compound & space group & method & result \\
\hline
Ni11Ge2Se4 & P4mm & r2SCAN+rVV10 & magnetisation 0.002 T; spin polarisation at Fermi level -12 % \\
V4WCr5 intermetallic & P4/mmm & r2SCAN meta-GGA & field gradient Vzz (W) 1.26 ×10²¹ V/m²; field gradient's asymmetry (W) 0.00 \\